Crystal, Symmetry, Theory, Remark, Result
Ba4RhAgZn2, P-6m2, r2SCAN+rVV10, "metallic, and in good metals electrons carry most of the heat", electronic thermal conductivity by Wiedemann Franz at 300 K (r2SCAN) 12 W/(m K); bulk over shear modulus 3.52; longitudinal sound speed 2.28 km/s; transverse sound speed 1.04 km/s; mean sound speed 1.17 km/s; Debye temperature 104 K; minimum lattice thermal conductivity 0.22 W/(m K)
SrCaAg6, Pmm2, DFT (r2SCAN), -, elastic constant (C44) 16.4 GPa; elastic constant (C55) 21.0 GPa; elastic constant (C66) 27.1 GPa
TlAgZrTeSeS, P2_1/m, r2SCAN+rVV10, -, states at the Fermi level per eV per atom of its element (Tl 6s) 0.001; states at the Fermi level per eV per atom of its element (Tl 6p) 0.002; states at the Fermi level per eV per atom of its element (Ag 4d) 0.006; states at the Fermi level per eV per atom of its element (Zr 4d) 0.14; states at the Fermi level per eV per atom of its element (Te 5s) 0.001; states at the Fermi level per eV per atom of its element (Te 5p) 0.041
Co2NiPdAl4, R-3m, DFT (r2SCAN), -, field gradient's asymmetry (Pd) 0.00; quadrupole coupling size (Pd) 5.37 MHz; highest NQR line (Pd) 1.61 MHz
Ag3MnBr2F6, C2/m, r2SCAN+U, -, nearest neighbours (Mn–F) 1.81 Å; nearest neighbours (Ag–F) 2.46 Å; nearest neighbours (Ag–Br) 2.58 Å
Cs2PaSI5, I4mm, hybrid DFT (HSE06), -, computed band gap 2.9 eV
Tl4SrBr6, R-3c, r2SCAN+rVV10, -, computed least direct gap with spin-orbit coupling 3.26 eV
Cs2LiAlCl6, P-3m1, r2SCAN+rVV10, -, nearest neighbours (Al–Cl) 2.34 Å; nearest neighbours (Li–Cl) 2.49 Å; nearest neighbours (Cs–Cl) 3.56 Å